DFT results

At the DFT-PBE level, In2GaAlN4 (space group Pm) shows a mean nearest-neighbour (NN) separation for nitrogen of 1.950 Å.